{"compound": "CsCdYF6", "space_group": "P312", "system": "on the lattice of RbCdYF6", "method": "r²SCAN", "lowest zone-centre optic mode frequency (negative when imaginary) [1/cm]": 26.12, "direction-averaged optical dielectric constant": 2.078, "isotropically averaged refractive index n(λ → ∞)": 1.442, "refractive index difference ne − no": -0.044}
{"compound": "monoclinic Nb2AsP", "space_group": "Pc, no. 7", "system": "[100], [010] shear strain component = +5.4%", "method": "r²SCAN", "lowest zone-centre optic mode frequency (negative when imaginary) [1/cm]": 139.8}
{"compound": "trigonal CuAsS", "space_group": "P-3m1, no. 164", "system": "biaxially strained by -0.8% in the (10-10) plane", "method": "PBEsol", "lowest zone-centre optic mode frequency (negative when imaginary) [1/cm]": 50.78}
{"compound": "geversite (platinum diantimonide)", "system": "biaxially strained by -1.5% in the (001) plane", "method": "SevenNet-0 (machine-learned potential)", "lowest zone-centre optic mode frequency (negative when imaginary) [1/cm]": 42.23}
{"compound": "rhombohedral Al5P3As2", "space_group": "R3m, no. 160", "method": "PET-OMat-S (machine-learned potential)", "lowest zone-centre optic mode frequency (negative when imaginary) [1/cm]": 55.66, "average lattice thermal conductivity at room temperature [W m-1 K-1]": 43.26, "in-plane (⊥ c) lattice thermal conductivity at room temperature [W m-1 K-1]": 51.49, "average κL at room temperature (isotopically pure) [W m-1 K-1]": 43.26}
{"compound": "orthorhombic SrCaAuAg intermetallic", "space_group": "Amm2, no. 38", "method": "PBEsol", "lowest zone-centre optic mode frequency (negative when imaginary) [1/cm]": 69.85, "electron-phonon interaction constant lambda": 0.254, "electron mean free path at room temperature [nm]": 11.79}
{"compound": "orthorhombic CoNi5 intermetallic", "space_group": "Cmmm, no. 65", "method": "PET-OMat-S (machine-learned potential)", "lowest zone-centre optic mode frequency (negative when imaginary) [1/cm]": 183.4}
{"compound": "monoclinic LaAlTe2 (lanthanum aluminum telluride)", "space_group": "Pm, no. 6", "system": "ε_[001] = -1.2%, uniaxial", "method": "r²SCAN", "lowest zone-centre optic mode frequency (negative when imaginary) [1/cm]": 76.85}
{"compound": "cubic MgTiCuZn intermetallic", "space_group": "F-43m, no. 216", "system": "under 20 GPa", "method": "r²SCAN", "lowest zone-centre optic mode frequency (negative when imaginary) [1/cm]": 169.2}
{"compound": "monoclinic SrCa5O6 (strontium calcium oxide)", "space_group": "C2/m, no. 12", "system": "biaxially strained by -0.5% in the (001) plane", "method": "PBEsol", "lowest zone-centre optic mode frequency (negative when imaginary) [1/cm]": 152.7, "direction-averaged optical dielectric constant": 3.868, "isotropically averaged refractive index n(λ → ∞)": 1.967}
{"compound": "orthorhombic hafnium germanate", "space_group": "C2221, no. 20", "method": "PBEsol", "lowest zone-centre optic mode frequency (negative when imaginary) [1/cm]": -33.03, "direction-averaged optical dielectric constant": 2.299, "isotropically averaged refractive index n(λ → ∞)": 1.516}
{"compound": "monoclinic SnSeS4", "space_group": "P2/m, no. 10", "method": "r2SCAN+rVV10", "lowest zone-centre optic mode frequency (negative when imaginary) [1/cm]": -87.40}
{"compound": "tetragonal Ta2Pt intermetallic", "space_group": "I4/mmm, no. 139", "method": "EAM (force field)", "remark": "doubtful: it relaxed to a cell whose proportions differ from the given one's by over 8%", "lowest zone-centre optic mode frequency (negative when imaginary) [1/cm]": 56.27}
{"compound": "RuCu3", "space_group": "Cmmm", "method": "HSE06", "lowest zone-centre optic mode frequency (negative when imaginary) [1/cm]": 61.27}
{"compound": "Ag5Sn", "space_group": "P-62m", "system": "+2% biaxial strain in the (0001) plane, other dimensions held", "method": "HSE06", "lowest zone-centre optic mode frequency (negative when imaginary) [1/cm]": 61.56}
{"compound": "orthorhombic Ti3Mo intermetallic", "space_group": "Cmmm, no. 65", "method": "EAM (force field)", "lowest zone-centre optic mode frequency (negative when imaginary) [1/cm]": 113.0}